DFT results

GGA-PBEsol run on Ge2Si3C3Sn2 (Cm) finished: density of states within about 0.4 eV of the Fermi level = 0.099 states/eV per atom
rev-vdW-DF2 run on SnMo3S8 (P-6m2), rhenium-for-molybdenum substitution (ReMo) (site 2 of 2), dopant: Re, 16.7% finished: density of states within about 0.4 eV of the Fermi level = 0.198 states/eV per atom, spin polarisation near the Fermi level = 5.31 %
rev-vdW-DF2 run on Cu4InGa3O8 (P2/m), Al substituting for Ga (site 1 of 3), 1 in 6 (remark: doubtful: it includes the strain energy of another functional's geometry) finished: substitution energy = -2.94 eV
r²SCAN run on MoW2Nb (Cmm2), (010) slab, film thickness 9.0 Å (remark: doubtful: it includes the strain energy of another functional's geometry) finished: surface energy = 3.07 J/m²
DFT-LDA run on ordered MoSe0.5Te1.5 (Pm) finished: density of states within about 0.4 eV of the Fermi level = 0.345 states/eV per atom
HSE06@PBE run on ordered Mg0.5Zn0.5O (P3m1), (11-20) slab, film thickness 8.2 Å finished: ionization potential = 7.23 eV
GGA-PBE run on PdSeTe (Pca21) (remark: doubtful: it includes the strain energy of another functional's geometry) finished: energy of formation = -0.23 eV per atom
PBE0@PBE run on ordered Cd0.5Zn0.5S (P3m1), (11-20) slab, film thickness 7.9 Å finished: calculated band gap = 3.95 eV